First-principles data

Crystal & Symmetry & Theory & Volume [Å³ per atom] \\
\hline
Zn2Au2Ti & Cmcm & r2SCAN & 15.9 \\